Calculated properties

Within HSE06 at r2SCAN's lattice, Li incorporated on the Zr sublattice in m-zirconia (C1 geometry, q = -1) is found to have an average Li–O bond length over 2 bonds to the defect Li of 1.985 Å and an O–O bond length at the defect of 1.452 Å.